Compound  Symmetry  Method  V/N [Å³/atom]
Ti2ON2  Iba2  r2SCANh  10.4